Calculations on I$_{S}$ (site 2 of 3) in NaScP$_2$S$_6$ [#43] (1 of 24 replaced) with r2SCAN meta-GGA yield a ΔE$_{sub}$ of 1.1 eV.
Calculations on Ge$_{Si}$ in Pd$_4$SiP [#70] (1 of 4 replaced) with DFT (PBEsol) yield a ΔE$_{sub}$ of 0.6 eV.
With r²SCAN+D3(BJ)-ATM, we obtain for N$_{O}$ in NaPt$_3$O$_4$ [#223] (1 of 16 replaced) a ΔE$_{sub}$ of 2.5 eV.
With TM, we obtain for Cu substituting for Ag in Ag2HgSnSe2Te2 [C2] (1 in 8) (remark: doubtful: it includes the strain energy of another functional's geometry) a ΔE$_{sub}$ of -0.1 eV.